DFT results

Compound; Space group; System; Functional; Computed smallest direct gap [eV]
Mg2SnGeO6; R3; -; DFT-HSE06; 4.808
Pb2ZrTiO6; Pmm2; (001) plane strained biaxially by -0.5%; DFT-PBEsol; 2.309